{"formula": "Nb2CrMn", "sg": "Fm-3m", "case": "+1% uniaxial strain parallel to [001]", "xc": "HSE", "calculated band gap [eV]": 0.00}
{"formula": "CaNi3Al2", "sg": "P6/mmm", "case": "under 4 GPa pressure", "xc": "HSE", "calculated band gap [eV]": 0.00}
{"formula": "Sn3ZnO4", "sg": "Amm2", "xc": "DSH", "calculated band gap [eV]": 1.52}
{"formula": "Ba3Zn2", "sg": "P-3m1", "xc": "GGA-PBEsol", "calculated band gap [eV]": 0.00}